Computed values

When WTiN [P2/m] (on the lattice of WMoN) is calculated with r2SCAN+SOC, the density of states within about 0.2 eV of the Fermi level is 0.569 states/eV per atom. We ran hybrid DFT (HSE06) on LaTi2Ga2 [I4/mmm] (lattice parameters set to LaSc2Ga2 values) and found that its density of states within about 0.2 eV of the Fermi level is 0.697 states/eV per atom, its spin polarisation near the Fermi level is 8.02 % and its largest spin moment on one atom is 1.189 μB. When ZrRuIr6 [P4/mmm] is calculated with DFT (r2SCAN), the density of states within about 0.2 eV of the Fermi level is 0.769 states/eV per atom. When NbZrTa2Si2 [Fmm2] is calculated with DFT (LDA), the formation energy is -0.65 eV/atom.